First-principles data

[transition-state theory on rev-vdW-DF2//r2SCAN+rVV10] clean (100)-oriented TiN surface, reaction ZrCp(NMe2)3 → Zr(C5H5)(NMe2)2* + NMe2* (ZrCp(NMe2)3 = (cyclopentadienyl)tris(dimethylamido)zirconium) at a full inhibitor layer of aniline (bound by aniline → C6H6N* + ½ H2; 4.5 per nm²), surface cell area 1.78 nm², p = 10 Pa (remark: not checked against measurements; from a constrained structure, not a true saddle; the inhibitors move aside, over an unknown barrier; with estimated vibrations): log10 of the reaction probability per collision (250 °C) = -55.9
[transition-state theory on optB88-vdW//r2SCAN+rVV10] amorphous HfO2 with 6.7 OH per nm², reaction [C2H4S2]H* + Hf(NMe2)4 → [C2H4S2]Hf(NMe2)3* + HNMe2 (Hf(NMe2)4 = tetrakis(dimethylamido)hafnium) at a full inhibitor layer of 1,2-ethanedithiol (bound by ethanedithiol + OH* → C2H5S2* + H2O; 3.3 per nm²), 1.19 nm² cell, gas at 10 Pa (remark: not checked against measurements; one patch of a glass that a learned potential made; with estimated vibrations): log10 of the net rate per site in s⁻¹, ignoring competing reactions (150 °C) = 4.0, log10 of the net rate per site in s⁻¹, ignoring competing reactions (250 °C) = 3.0, log10 of the net rate per site in s⁻¹, ignoring competing reactions (350 °C) = 2.0